Fd-3m Gd2Sn2O7(110) on F-43m InAs(110) / r2SCAN+rVV10 / ideal work of separation (W_sep) 0.572 J/m2 / closest atomic contact across the interface 1.81 Å / interface dipole -0.490 eV